Relaxed structures from a DFT study of the reaction CH3CH(CH3)OH* → CH3C(CH3)OH* + H* on Mo(110) precovered with 10.7 CO per nm²

They can include metastable forms and reference structures, such as a clean host or a free molecule. Learned potentials proposed many of the starting structures, and made any amorphous part.

A slab (C12Mo64O12), relaxed in rev-vdW-DF2 with the first 32 atoms held:
88
Lattice="10.9074 0 0 -3.6358 10.2836 0 0 0 27.5" pbc="T T F"
Mo 0 0 6
Mo 2.727 0 6
Mo 5.454 0 6
Mo 8.181 0 6
Mo -0.909 2.571 6
Mo 1.818 2.571 6
Mo 4.545 2.571 6
Mo 7.272 2.571 6
Mo -1.818 5.142 6
Mo 0.909 5.142 6
Mo 3.636 5.142 6
Mo 6.363 5.142 6
Mo -2.727 7.713 6
Mo 0 7.713 6
Mo 2.727 7.713 6
Mo 5.454 7.713 6
Mo 0.909 1.285 8.226
Mo 3.636 1.285 8.226
Mo 6.363 1.285 8.226
Mo 9.089 1.285 8.226
Mo 0 3.856 8.226
Mo 2.727 3.856 8.226
Mo 5.454 3.856 8.226
Mo 8.181 3.856 8.226
Mo -0.909 6.427 8.226
Mo 1.818 6.427 8.226
Mo 4.545 6.427 8.226
Mo 7.272 6.427 8.226
Mo -1.818 8.998 8.226
Mo 0.909 8.998 8.226
Mo 3.636 8.998 8.226
Mo 6.363 8.998 8.226
Mo 6.334 5.135 10.439
Mo 8.168 7.721 10.437
Mo 1.829 10.277 10.36
Mo 8.203 0.008 10.467
Mo -0.902 2.558 10.469
Mo 1.812 2.581 10.46
Mo 4.517 2.555 10.468
Mo 7.262 2.593 10.458
Mo 0.94 5.144 10.481
Mo 3.653 5.129 10.47
Mo 9.087 5.142 10.474
Mo -0.023 7.712 10.455
Mo 2.738 7.7 10.471
Mo 5.46 7.714 10.458
Mo -3.613 10.273 10.46
Mo -0.914 10.282 10.466
Mo 3.685 1.262 12.579
Mo 6.401 1.35 12.644
Mo 9.103 1.309 12.6
Mo 8.173 3.884 12.632
Mo 1.826 6.435 12.605
Mo -0.92 6.469 12.635
Mo 0.89 8.972 12.645
Mo 0.89 1.279 12.693
Mo -0.027 3.88 12.71
Mo 5.511 3.929 12.742
Mo 4.543 6.444 12.706
Mo 7.301 6.482 12.66
Mo -1.796 9.039 12.73
Mo 3.613 9.032 12.683
Mo 6.365 9.002 12.696
Mo 2.716 3.817 12.808
C 7.082 2.294 14.315
C -1.055 4.585 14.312
C 0.099 8.025 14.276
C 2.591 9.74 14.334
C 0.093 1.939 14.449
C 3.288 2.665 14.406
C 1.864 4.724 14.431
C 3.841 7.107 14.496
C 5.597 9.632 14.469
C 5.389 4.654 14.641
C -2.235 9.697 14.607
C 7.323 6.94 14.653
O 3.486 2.166 15.446
O 7.445 2.552 15.407
O -1.423 4.833 15.398
O -0.094 7.606 15.366
O 1.625 5.062 15.525
O 2.325 9.933 15.459
O -0.194 2.089 15.57
O 3.587 7.265 15.621
O 5.367 9.902 15.578
O 5.378 4.824 15.787
O 7.341 7.106 15.796
O -2.313 9.861 15.751
